| crystal | space group | case | theory | remark | result |
|---|---|---|---|---|---|
| cobalt digermanide (CoGe2) | I4/mcm | (101) facet, 3.8 Å thick film | GGA-PBEsol | - | density of states within about 0.2 eV of the Fermi level 0.841 states/eV per atom |
| Sc4Ir7Ge6 | Im-3m | substitutional Ga impurity at the Ge site, 1-in-12 replacement | LDA | - | density of states within about 0.4 eV of the Fermi level 0.433 states/eV per atom |
| β-PbO2 | P42/mnm | (001) surface, 5.1 Å film | MACE-MPA-0 (machine-learned potential) | - | surface energy 1.2 J/m2 |
| (100)-oriented Pt4Cu3Sn surface | I4/mmm | 4.0 Å thick film | r²SCAN | - | work function 5.0 eV |
| ScHf2N3 | P-3m1 | (10-10) surface, 13.7 Å film | HSE | - | calculated band gap 0.0 eV |
| Sc3Sn3Si2 | P-62m | - | MS2 | doubtful: it includes the strain energy of another functional's geometry | energy of formation -0.5 eV/atom |
| Y8SiSe3S4 | R-3m | - | HSE | - | density of states within about 0.4 eV of the Fermi level 0.314 states/eV per atom |
| (110)-oriented Rb2Cu2HfTe4 surface | C2/m | 11.9 Å thick film | r²SCAN | - | ionization energy 4.3 eV |
| YPd5Si | P4/mmm | neutral Si vacancy defect, 28-atom simulation cell, with respect to the elemental phases | PET-MAD-S 1.6 (machine-learned potential) | - | defect formation energy 3.3 eV |
| BeZnSe2 | P-4m2 | neutral Be-on-Zn antisite defect, 32-atom simulation cell, with respect to the elemental phases | GGA-PBEsol | - | defect formation energy -0.2 eV |
| YCoSb2 | P4/nmm | - | HSEsol | - | density of states within about 0.2 eV of the Fermi level 0.477 states/eV per atom; spin polarisation near the Fermi level -46.47 %; largest spin moment on one atom 1.742 μB |
| stannite-type Cu2CdGeTe4 | - | substitutional Mg impurity at the Cd site, 1-in-4 replacement | HSE | - | calculated gap between filled and empty levels 0.676 eV |